Calculated properties

Within DD-PBE0 on HSE06 geometries, N on O's site next to N on O's site in bixbyite In2O3 (space group Ia-3) (charge +3, spin 1/2, about C1 symmetry, nucleus: In with 5 O at 2.09 to 2.18 Å, 3.58 Å from the atom with the most spin) is found to have a quadrupole coupling eQVzz/h of ¹¹⁵In of 317 MHz and a net spin on the atom (in its Voronoi cell) of 0.004 electrons.
Within r2SCAN on HSE06 geometries, a $\mathrm{Ir_{Ga}}$ center in InGaZnO$_{4}$ (space group P2/m, no. 10) (Ga and Zn ordered in rows, charge +3, spin 1/2, about Cs symmetry, nucleus: In with 6 O at 2.15 to 2.23 Å, 4.87 Å from the atom with the most spin) is found to have a quadrupole coupling eQVzz/h of ¹¹⁵In of 178 MHz and a net spin on the atom (in its Voronoi cell) of 0.000 electrons.